{"compound": "Tl2MgSiSe4", "space_group": "I-42m", "system": "under biaxial strain of +2% in the (001) plane", "method": "PET-OMAD-S (machine-learned potential)", "E_strained − E_unstrained [meV atom⁻¹]": 3.238, "average in-plane stress (tensile positive) [GPa]": 0.969}
{"compound": "scheelite-type MoCaO4", "space_group": "I41/a", "system": "uniaxially strained by +1% along [001]", "method": "r²SCAN+rVV10", "E_strained − E_unstrained [meV atom⁻¹]": 0.342, "axial stress under uniaxial loading (tensile positive) [GPa]": 1.131}
{"compound": "Cs2AgAuTe2", "space_group": "P-6m2", "system": "-0.5% uniaxial strain along [0001]", "method": "DFT-LDA", "E_strained − E_unstrained [meV atom⁻¹]": 0.100, "axial stress under uniaxial loading (tensile positive) [GPa]": -0.170}
{"compound": "CsKBe2Br6", "space_group": "Cm", "system": "+1.5% biaxial strain in the (100) plane, other dimensions held", "method": "DFT (PBEsol)", "E_strained − E_unstrained [meV atom⁻¹]": 1.512, "average in-plane stress (tensile positive) [GPa]": 0.483}
{"compound": "PoO2", "space_group": "Fm-3m", "system": "(001) in-plane biaxial strain of +3%, no out-of-plane cell relaxation", "method": "DFT (PBEsol)", "E_strained − E_unstrained [meV atom⁻¹]": 30.71, "average in-plane stress (tensile positive) [GPa]": 11.39}
{"compound": "Pt", "space_group": "Fm-3m", "system": "+3% strain along [001], no Poisson relaxation", "method": "PET-OMat-S (machine-learned potential)", "E_strained − E_unstrained [meV atom⁻¹]": 12.33, "axial stress under uniaxial loading (tensile positive) [GPa]": 7.742}
{"compound": "LiKO", "space_group": "Cmce", "system": "[100]–[010] shear strain: +1.5%", "method": "PET-OMAD-S+D3(BJ) (machine-learned potential)", "E_strained − E_unstrained [meV atom⁻¹]": 0.038, "stress in shear [GPa]": 0.080}
{"compound": "Ga2In3As4Sb", "space_group": "R3m", "system": "under biaxial strain of -1% in the (0001) plane", "method": "r2SCAN meta-GGA", "E_strained − E_unstrained [meV atom⁻¹]": 2.106, "average in-plane stress (tensile positive) [GPa]": -1.245}
{"compound": "WBaF6", "space_group": "Fm-3m", "system": "uniaxially strained by +2% along [001]", "method": "DFT (PBEsol)", "E_strained − E_unstrained [meV atom⁻¹]": 2.968, "axial stress under uniaxial loading (tensile positive) [GPa]": 1.843}
{"compound": "RbScO2", "space_group": "P63/mmc", "system": "+2% uniaxial strain along [1-100], other dimensions held", "method": "r2SCAN meta-GGA", "E_strained − E_unstrained [meV atom⁻¹]": 3.984, "axial stress under uniaxial loading (tensile positive) [GPa]": 4.267}
{"compound": "Cd2Zn2Se3Te", "space_group": "Pm", "system": "+6.75% shear strain between [001] and [010]", "method": "Stillinger-Weber (force field)", "E_strained − E_unstrained [meV atom⁻¹]": 11.89, "stress in shear [GPa]": 2.090}
{"compound": "ordered Hg0.75Zn0.25Se", "space_group": "R3m", "system": "(11-20) in-plane biaxial strain of +2%, no out-of-plane cell relaxation", "method": "DFT (PBEsol)", "E_strained − E_unstrained [meV atom⁻¹]": 7.926, "average in-plane stress (tensile positive) [GPa]": 2.243}
{"compound": "Al2MgO4 spinel", "space_group": "Fd-3m", "system": "uniaxially strained by +1.2% along [111]", "method": "DFT-LDA", "E_strained − E_unstrained [meV atom⁻¹]": 1.525, "axial stress under uniaxial loading (tensile positive) [GPa]": 4.352}
{"compound": "Al4NiRhRu2", "space_group": "Pmm2", "system": "-3% strain along [100], no Poisson relaxation", "method": "r2SCAN meta-GGA", "E_strained − E_unstrained [meV atom⁻¹]": 13.79, "axial stress under uniaxial loading (tensile positive) [GPa]": -11.80}
{"compound": "In6Ir", "space_group": "P4/mmm", "system": "under biaxial strain of -3% in the (110) plane", "method": "PET-MAD-S 1.6 (machine-learned potential)", "E_strained − E_unstrained [meV atom⁻¹]": 9.770, "average in-plane stress (tensile positive) [GPa]": -2.179}
{"compound": "InB3N4", "space_group": "Cm", "system": "under biaxial strain of +1% in the (001) plane", "method": "SevenNet-l3i5 (machine-learned potential)", "E_strained − E_unstrained [meV atom⁻¹]": 2.188, "average in-plane stress (tensile positive) [GPa]": 3.892}
{"compound": "Al2GaYN4", "space_group": "Pmm2", "system": "uniaxially strained by +2.4% along [010]", "method": "DFT (PBEsol)", "E_strained − E_unstrained [meV atom⁻¹]": 2.355, "axial stress under uniaxial loading (tensile positive) [GPa]": 2.465}
{"compound": "CdPb4STe4", "space_group": "R-3m", "system": "under biaxial strain of +0.8% in the (0001) plane", "method": "DFT-LDA", "E_strained − E_unstrained [meV atom⁻¹]": 0.855, "average in-plane stress (tensile positive) [GPa]": 0.562}
{"compound": "B1 PbSe", "system": "(110) in-plane biaxial strain of +2.4%, no out-of-plane cell relaxation", "method": "GFN1-xTB (tight binding)", "E_strained − E_unstrained [meV atom⁻¹]": 20.25, "average in-plane stress (tensile positive) [GPa]": 4.939}
{"compound": "4H-SiC", "system": "(0001) in-plane biaxial strain of -3.6%, no out-of-plane cell relaxation", "method": "SCAN+rVV10", "E_strained − E_unstrained [meV atom⁻¹]": 57.94, "average in-plane stress (tensile positive) [GPa]": -26.96}
{"compound": "Al2GaN3", "space_group": "P-3m1", "system": "[0001]–[1-100] shear strain: +1.2%", "method": "DFT (PBEsol)", "E_strained − E_unstrained [meV atom⁻¹]": 0.641, "stress in shear [GPa]": 1.951}
{"compound": "Sr2SSe", "space_group": "P4/mmm", "system": "-2.25% biaxial strain in the (110) plane", "method": "DFT (PBEsol)", "E_strained − E_unstrained [meV atom⁻¹]": 12.48, "average in-plane stress (tensile positive) [GPa]": -3.298}
{"compound": "Lu2Ac2Te5S", "space_group": "Cm", "system": "under biaxial strain of -2.4% in the (010) plane", "method": "DFT (PBEsol)", "E_strained − E_unstrained [meV atom⁻¹]": 11.57, "average in-plane stress (tensile positive) [GPa]": -2.514}
{"compound": "Al2CoY", "space_group": "Cmcm", "system": "uniaxially strained by +1.5% along [100]", "method": "PET-OMat-S (machine-learned potential)", "E_strained − E_unstrained [meV atom⁻¹]": 0.957, "axial stress under uniaxial loading (tensile positive) [GPa]": 1.183}